Calculated properties

When zinc-blende indium arsenide is calculated with r2SCAN+rVV10, the bulk modulus K is 60 GPa. In experiments on InAs (F-43m), the bulk modulus is 60 GPa (zincblende).

When Au4FNa5O8 (C2/m) is calculated with DFT-r2SCAN, the G-modulus is 33 GPa and the E is 85 GPa.

We ran DFT-r2SCAN on Mn7O8 (Fm-3m) and found that its E_form is -1.93 eV atom⁻¹.

We ran DFT-r2SCAN on Cu2GaGeY2 (P-6m2) and found that its E_form is -0.64 eV atom⁻¹.